Simulation summary

Q: What does HISS give for Ba2CrSbO6 (C2/m, #12) (in the unit cell of Sr2CrSbO6)?
A: The computed electronic band gap is 4.37 eV.

Task: estimate the SOGGA result for Fr2Li3I5 (C2/m, #12).
Answer: computed electronic band gap 3.57 eV

Task: estimate the TM result for Ag10InSn (C2/m, #12) ((001)-plane biaxial strain: +3%).
Answer: computed electronic band gap 0.00 eV

Task: estimate the HSEsol result for Ti2NiAu (P4mm, #99).
Answer: computed electronic band gap 0.00 eV

Task: estimate the HISS result for Ir2Si (P-62m).
Answer: computed electronic band gap 0.00 eV

Task: estimate the HSE06 result for Hf4SiC2As (P-6m2, #187).
Answer: computed electronic band gap 0.00 eV

Task: estimate the B3LYP result for In3GaAlN5 (R3m, #160) ((10-10)-plane biaxial strain: +1.5%).
Answer: computed electronic band gap 1.40 eV

Q: What does r²SCAN+D3(BJ) give for InGa2AlP4 (P3m1, #156) (in the unit cell of InGa2AlAs4)?
A: The computed electronic band gap is 1.20 eV.

Task: estimate the mTASK result for CuCN (P6mm, #183) (in the unit cell of AuCN).
Answer: computed electronic band gap 2.81 eV

Q: What does DD-r²SCANH+SOC give for t-HfO2 (-1% axial strain in the [110] direction)?
A: The computed electronic band gap is 7.15 eV.
In the lab, unstrained HfO2 (amorphous) shows a band gap of 5.7 eV (electron energy loss spectroscopy).

Q: What does GW (G0W0@HSE06) give for Ga4BAs3Sb2 (Cm, #8)?
A: The computed electronic band gap is 1.10 eV.

Task: estimate the optB88-vdW result for Mg3ZnSeTe3 (Cm, #8) ((100)-plane biaxial strain: -1.5%).
Answer: computed electronic band gap 1.53 eV